## RbAu (Cmcm)
r2SCAN+rVV10 with independent particles and r2SCAN+rVV10's gap, where absorption reaches 1 per μm results
photon energy at which the absorption coefficient reaches 1 μm⁻¹: 0.25 eV

## ordered GeTe₀.₅Se₀.₅ (Cm), gap: HSE06, wavelength: 589, thickness: 100
r2SCAN with independent particles and HSE06's gap, where absorption reaches 1 per μm results
remark: by direct transitions alone, 0.17 eV above the indirect gap
photon energy at which the absorption coefficient reaches 1 μm⁻¹: 0.97 eV

## KAu3Te2 (P-3m1)
r2SCAN+rVV10 with independent particles and HSE06's gap, where absorption reaches 1 per μm results
remark: by direct transitions alone, 0.70 eV above the indirect gap
photon energy at which the absorption coefficient reaches 1 μm⁻¹: 1.97 eV

## cubic potassium hexachlorotellurate (Fm3̄m), gap: HSE06, wavelength: 589, thickness: 500
r2SCAN+rVV10 with independent particles and HSE06's gap, where absorption reaches 1 per μm results
remark: by direct transitions alone, 0.31 eV above the indirect gap
photon energy at which the absorption coefficient reaches 1 μm⁻¹: 3.42 eV

## ICl (P21/c)
r2SCAN+rVV10 with independent particles and HSE06's gap, where absorption reaches 1 per μm results
remark: by direct transitions alone, 0.20 eV above the indirect gap
photon energy at which the absorption coefficient reaches 1 μm⁻¹: 2.89 eV

## Ti2N2IBr (Cmcm)
an independent-particle absorption spectrum (r2SCAN+D4, shifted to HSE06's gap) results
photon energy at which the absorption coefficient reaches 1 μm⁻¹: 0.66 eV
independent-particle electronic dielectric constant: 8.54
polarization anisotropy of the absorption onset: 1.07 eV
α at λ = 1550 nm: 3.39 per μm
calculated offset of the absorption edge above E_g: 0.00 eV

## SnPBr (P3m1)
r2SCAN+rVV10 with independent particles and r2SCAN+rVV10's gap, where absorption reaches 1 per μm results
photon energy at which the absorption coefficient reaches 1 μm⁻¹: 1.88 eV

## K4HgP2 (R-3m)
r2SCAN+rVV10 with independent particles and r2SCAN+rVV10's gap, where absorption reaches 1 per μm results
remark: by direct transitions alone, 0.63 eV above the indirect gap
photon energy at which the absorption coefficient reaches 1 μm⁻¹: 1.91 eV